Simulation summary

Compound & Space group & System & expt. & Functional & Remark & Result \\
\hline
Pb$_7$Si & R3m & - & - & r2SCAN & - & ρ 7.886 g/cm3; avg. NN distance r$_{NN}$ 2.886 angstrom; lattice parameter along the a axis 4.782 angstrom; unit cell dimension c 47.16 angstrom; average Pb-site bond length (4 nearest neighbors) 2.958 angstrom \\
Y$_4$C$_2$SbAs & P$\bar{6}$m2 & - & - & r2SCAN & - & ρ 5.613 g/cm3; avg. NN distance r$_{NN}$ 2.660 angstrom; lattice parameter along the a axis 3.694 angstrom; unit cell dimension c 14.43 angstrom; average Y-site bond length (3 nearest neighbors) 2.521 angstrom \\
Ru3Ir & Pmm2 & - & - & r2SCAN & - & ρ 15.06 g/cm3; avg. NN distance r$_{NN}$ 2.652 angstrom; lattice parameter along the a axis 2.711 angstrom; length of lattice vector b 4.285 angstrom; unit cell dimension c 4.702 angstrom; average Ir-site bond length (12 nearest neighbors) 2.685 angstrom \\
NbRuN$_2$ & Pmc2$_1$ & - & - & r2SCAN & - & ρ 7.679 g/cm3; avg. NN distance r$_{NN}$ 2.087 angstrom; lattice parameter along the a axis 2.785 angstrom; length of lattice vector b 6.509 angstrom; unit cell dimension c 5.297 angstrom; average Ru-site bond length (6 nearest neighbors) 2.300 angstrom \\
ReGe & P213 & - & - & r2SCAN & - & ρ 14.62 g/cm3; avg. NN distance r$_{NN}$ 2.449 angstrom; lattice parameter along the a axis 4.899 angstrom; average Ge-site bond length (13 nearest neighbors) 2.817 angstrom \\
Nb$_2$W$_3$Cr$_4$ & P$\bar{3}$m1 & - & - & r2SCAN & - & ρ 12.14 g/cm3; avg. NN distance r$_{NN}$ 2.607 angstrom; lattice parameter along the a axis 4.317 angstrom; unit cell dimension c 8.015 angstrom; average Cr-site bond length (8 nearest neighbors) 2.639 angstrom \\
Pb$_5$S$_2$Se$_3$ & R3m & - & - & r2SCAN & - & ρ 6.069 g/cm3; avg. NN distance r$_{NN}$ 2.793 angstrom; lattice parameter along the a axis 4.107 angstrom; unit cell dimension c 75.12 angstrom; average Pb-site bond length (4 nearest neighbors) 2.978 angstrom \\
HfNb$_2$Al & P4/mmm & - & - & r2SCAN & - & ρ 8.827 g/cm3; avg. NN distance r$_{NN}$ 2.757 angstrom; lattice parameter along the a axis 3.480 angstrom; unit cell dimension c 6.076 angstrom; average Hf-site bond length (14 nearest neighbors) 3.148 angstrom \\
Na2AlInH8 & Amm2 & - & - & r2SCAN & - & ρ 1.927 g/cm3; avg. NN distance r$_{NN}$ 1.788 angstrom; lattice parameter along the a axis 7.115 angstrom; length of lattice vector b 7.184 angstrom; unit cell dimension c 6.605 angstrom; average distance between In and its 4 nearest neighbours 1.763 angstrom \\
Hf$_3$TiGa$_4$Sb$_4$ & I4mm & - & - & r2SCAN & - & ρ 8.999 g/cm3; avg. NN distance r$_{NN}$ 2.805 angstrom; lattice parameter along the a axis 5.414 angstrom; unit cell dimension c 16.99 angstrom; average distance between Ti and its 9 nearest neighbours 2.888 angstrom; average distance between Hf and its 9 nearest neighbours 2.934 angstrom \\
InBr$_2$ & C2/m & - & InBr2 (Pnna): density = 4.22 g/cm³ & HSE06+D3 & - & ρ 4.105 g/cm3; avg. NN distance r$_{NN}$ 2.555 angstrom; lattice parameter along the a axis 10.48 angstrom; length of lattice vector b 7.450 angstrom; unit cell dimension c 5.909 angstrom; interaxial angle β in the conventional cell 105.5 deg \\
Fe$_3$S$_4$ & Fd$\bar{3}$m & - & Fe3S4 (greigite, Fd-3m): density = 4.079 g/cm³ (X-ray) & PBEsol & doubtful & ρ 4.973 g/cm3; avg. NN distance r$_{NN}$ 2.133 angstrom; lattice parameter along the a axis 9.245 angstrom; average S-site bond length (4 nearest neighbors) 2.220 angstrom \\
Rb$_2$Ra$_2$S$_2$O & Cm & - & - & HSE06 & - & ρ 4.291 g/cm3; avg. NN distance r$_{NN}$ 2.938 angstrom; lattice parameter along the a axis 15.49 angstrom; length of lattice vector b 4.448 angstrom; unit cell dimension c 8.040 angstrom; interaxial angle β in the conventional cell 100.8 deg \\
Zr2Ti4CuAgN2 & I4/mmm & - & - & r2SCAN & - & ρ 6.345 g/cm3; avg. NN distance r$_{NN}$ 2.260 angstrom; lattice parameter along the a axis 5.823 angstrom; unit cell dimension c 8.852 angstrom; average distance between Ag and its 12 nearest neighbours 2.985 angstrom; average distance between Cu and its 12 nearest neighbours 2.985 angstrom \\
Ca4Po3Te & Pm-3m & +1.2% biaxial strain in the (001) plane & - & r2SCAN & - & ρ 5.424 g/cm3; avg. NN distance r$_{NN}$ 3.237 angstrom; shortest Ca–X distance (X in the first shell) 3.237 angstrom; longest Ca bond length in the first coordination shell 3.289 angstrom; relative change in the (001) interplanar spacing -0.397 % \\
WPtRh & I4mm & - & - & r2SCAN & - & ρ 17.92 g/cm3; avg. NN distance r$_{NN}$ 2.690 angstrom; lattice parameter along the a axis 2.767 angstrom; unit cell dimension c 11.66 angstrom; average Rh-site bond length (12 nearest neighbors) 2.764 angstrom \\